| Crystal | Space group | Case | Functional | Remark | Energy of substitution [eV] |
|---|---|---|---|---|---|
| W2Mo2STe7 | P3m1 | Sn substituting for W (next to 6 Te), 1 in 6 | DFT (PBEsol) | doubtful: it includes the strain energy of another functional's geometry | 2.61 |